Calculated properties

O3 adsorbed on bare bixbyite Y2O3(111), coverage 0.52 per nm², intact; r2SCAN+rVV10 (remark: the gap nearly closes, so it's sensitive to the cell and method); d_min(O_ads-Y_surf) 2.44 Å; largest Δd(O-O) on adsorption 0.145 Å